Calculated properties

Q: What does LDA give for silicon-III (at a pressure of 6 GPa)?
A: The frequency of the lowest Γ-point optical mode (negative values denote imaginary frequencies) is 132.0 cm⁻¹.

Task: estimate the evGW0@r2SCAN result for NaLiAg$_{2}$HfS$_{4}$ (P$\bar{4}$2m, #111).
Answer: calculated band gap E$_{g}$ 3.11 eV